Calculated properties

[DFT-r2SCAN] Nb2Mn3Be in P63/mmc, (11-22)-oriented surface: work function = 4.01 eV
[DFT-r2SCAN] Nb2Fe in Pmmm: energy of formation = 0.07 eV/atom
[DFT-r2SCAN] MnNiAs in P4/nmm: net moment = 0.00 μB/atom
[DFT-HSE06] Ba3NF3 in P21/m: calculated band gap = 2.27 eV
[HSE06+D3] Bi2NiHfO6 in Pc: calculated least direct gap = 3.96 eV, density = 9.58 g/cm³
[DFT-r2SCAN] Sc3FeRu4 in P4/mmm: largest atomic moment = 3.25 μB, magnetisation = 0.00 T, size of the spin polarisation at Fermi level = 0.00 %, lead of parallel spins over the best other order = -58 meV per magnetic atom
[DFT-r2SCAN] RhTe3 in Pnnm: density = 7.68 g/cm³, energy above competing phases = -1 meV/atom, cohesive energy = 3.42 eV/atom, states at Fermi level = 0.06 per eV per atom
[DFT-r2SCAN] CdZn2S3 in Cc: volume = 21.3 Å³/atom
[AFQMC on cohesion (against r2SCAN)] CdGaAsS in R3m: correction by AFQMC to the cohesive energy = 0.07 eV per atom
[DFT-r2SCAN] Mn2FePt in P4/mmm: bulk modulus = 149 GPa
[DFT-r2SCAN] CrHf3N3 in P4/mmm: volume = 12.0 Å³/atom
[DFT-r2SCAN] Pd7RhSe4S4 in P-4: shear modulus = 29 GPa, Young's modulus = 79 GPa
[r2SCAN+rVV10] SrSn8 in P-3m1: volume = 34.2 Å³/atom
[DFT-r2SCAN] Nb8Si in Cmcm: energy of formation = -0.21 eV/atom
[DFT-r2SCAN] SrCr3Si in R-3m: net moment = 0.00 μB/atom
[r2SCAN+U+rVV10] VSeF2 in P-1: density = 4.30 g/cm³, energy above competing phases = 91 meV/atom, states at Fermi level = 0.17 per eV per atom
[DFT-r2SCAN] AlF in R-3: energy of formation = -2.51 eV/atom
[r2SCANh] LuVO3 perovskite: net moment = 0.40 μB/atom
[DFT-HSE06] Na2Se2O7 in C2/c: calculated band gap = 5.25 eV
[DFT-r2SCAN] Fe5Pd in P4/mmm (remark: the magnetic order is undecided): largest atomic moment = 3.14 μB, magnetisation = 2.25 T, size of the spin polarisation at Fermi level = 61 %, lead of parallel spins over the best other order = 4 meV per magnetic atom
[DFT-r2SCAN] BeAl2SiN4 in I-42m: volume = 9.4 Å³/atom
[r2SCAN+rVV10] Ag2Bi2O3 in P21/c: calculated band gap = 0.00 eV
[DFT-r2SCAN] FeIn2Te4 in Pmn21: bulk modulus = 25 GPa
[DFT-r2SCAN] SrNiAg in P21/m: volume = 23.2 Å³/atom
[DFT-r2SCAN] AgSbS2 in R-3m: bulk modulus = 71 GPa
[r2SCAN+rVV10] Ag2RhSiSe5 in P-1: calculated band gap = 0.00 eV
[PBEsol+DMFT at 600 K with a fixed double counting] Ti5VCrBi in Pmm2: magnetic ions' share of the states at the poorer edge of the gap by DMFT, taken as 0 if there is no gap or a wide band sets it = 0.00 %
[r2SCAN+rVV10] full-Heusler Ba2AuSb: shear modulus = 19 GPa, Young's modulus = 50 GPa
[DFT-r2SCAN] Hf3SiC2 in P63/mmc, (20-21) surface: surface energy = 2.21 J/m2
[DFT-HSE06] Bi2Mn4O9 in C2/c: calculated band gap = 1.79 eV
[r2SCAN+rVV10] YBiSnO6 in P21/c: energy of formation = -2.13 eV/atom
[r2SCAN+rVV10] AlCrO4F in Cmc21: density = 2.92 g/cm³, energy above competing phases = -24 meV/atom, cohesive energy = 5.37 eV/atom